Simulation summary

GaAlSe3 [R3m]
functional: r2SCAN+rVV10
density: 4.85 g/cm³
energy above competing phases: 11 meV/atom
cohesive energy: 3.81 eV/atom